Computed values

## 2H-WS2 (P63/mmc) with Cl on 2.08% of the S sites (7.7×10²⁰ cm⁻³), bulk layered crystal, periodic array of neutral dopants, at the undoped r2SCAN+rVV10 lattice, no spin-orbit coupling
r2SCAN on r2SCAN+rVV10 geometries results
remark: the same calculation in HSE06 missed its lab check
calculated Eg(charged) − Eg(neutral) for the undoped host with as many extra electrons in jellium: -0.003 eV

## alpha-quartz O2Si in P3221, F_i
r2SCAN with HSE06 band edges results
remark: a lower state may be missing
zero-phonon transition energy for electron capture by the q = 0 defect: 5.63 eV
lattice relaxation energy for electron capture by the 0 charge state: 0.99 eV
⟨ħω⟩ (e⁻ capture, initial q = 0): 106 meV
classical barrier for nonradiative electron capture in the 0 charge state: 5.42 eV
PL FWHM (300 K, electron capture, initial charge 0): 0.78 eV

## the gas-phase reaction Zr(NMe2)4 + HF → ZrF(NMe2)3 + HNMe2
PBE0-D3(BJ) results
remark: not checked against measurements
ΔrH(298 K): -116.3 kJ mol⁻¹
ΔrS(298 K, 1 bar): 26 J/(mol K)

## dissociative electron attachment to gas-phase MnBr(CO)4 yielding Br⁻ and Mn(CO)4
B2GP-PLYP-D3(BJ)//ωB97X-D3(BJ) results
remark: not checked against measurements; a ground state's spin is unsure; spin-contaminated
0 K thermochemical threshold energy: 0.25 eV